Formula & Symmetry & Functional & Volume [Å³/atom] \\
\hline
Cs$_2$NaCoF$_6$ & R-3m & MACE-MPA-0 (machine-learned potential) & 18.6 \\
Sc$_2$Ti$_2$O$_7$ & C2/m & GGA-PBEsol & 13.0 \\
Ge$_2$BiSb$_3$Te$_4$Se$_4$ & Cm & PET-OMat-S (machine-learned potential) & 31.9 \\
Ta$_4$V & Fmmm & GGA-PBEsol & 16.8 \\